DFT results

formula & space group & case & functional & surface energy [J m⁻²] \\
\hline
K4Ru(NO2)6 & R-3 & (10-14) surface, ending in O over O, K (out of KN), N (out of KN), O and K & DFT-r2SCAN & 0.23 \\